| Crystal | System | Theory | Remark | Core-level Ti 2p3/2 binding-energy shift (relative to the substrate's own line) [eV] |
|---|---|---|---|---|
| bare TiN(111), ending in Ti | surface Ti atom (bonded to 6 N; 2.3 Å below the surface's top heavy atom; one of 12 alike) | PBEsol ΔSCF on r2SCAN+rVV10 geometries | its lab check passed, but had no case like this | -0.07 |
| clean C54-TiSi<sub>2</sub>(001) | surface Ti atom (bonded to 8 Si, and to O of the adsorbate; level with the adsorbate-free surface's top heavy atom) beside intact adsorbed MeOH, surface coverage 0.64 nm⁻² | RPBE ΔSCF on r2SCAN+rVV10 geometries | its lab check passed, but had no case like this; the thin slab distorts; the surface is metastable, as it has a lower form | 0.62 |